* YInSe3 (P21/m), (010) surface, 14.5 Å film: GGA-PBEsol (remark: doubtful: the cells may differ in a second way, such as a distortion that only some of them made, so their differences needn't come from the stated change) calculated E_g 1.70 eV
* Na3Sr3AsSb2 (P-62m): mBJ calculated E_g 1.71 eV
* Hf5Fe4Ga (P4/mmm): HSE calculated E_g 0.00 eV
* BaSrSnO4 (Cmc21): WC calculated E_g 2.75 eV
* BaZn2Al5(100) surface (Immm), 4.2-Å-thick slab: HSE calculated E_g 0.00 eV
* Ti6CuTe2(10-10) surface (P-62m), 18.3-Å-thick slab: HISS calculated E_g 0.00 eV
* Al2SeSCl2 (Pm): DD-RSH-CAM calculated E_g 5.75 eV
* strontium iron niobate(010) surface (P21/c), 5.6-Å-thick slab: HISS (remark: not the ground state) calculated E_g 3.94 eV [experiment: bulk Sr2FeNbO6 (cubic double perovskite, Fm-3m): band gap = 2.06 eV]
* AuInSn(110) surface (F-43m), 4.7-Å-thick slab: HSEsol+SOC calculated E_g 0.00 eV
* Ca2In3 (Fdd2), (100) surface, 10.8 Å film: GGA-PBEsol calculated E_g 0.00 eV
* Ca6SiGeN6 (R3): HSE calculated E_g 1.22 eV
* MgNi2Al (P4/mmm), (110) surface, 8.1 Å film: WC calculated E_g 0.00 eV